Computed values

AsP3Ta4 (Cm); r2SCAN meta-GGA; cell volume per atom 16 Å3/atom
BiGeSbTe4 (R3m); rVV10; cell volume per atom 33 Å3/atom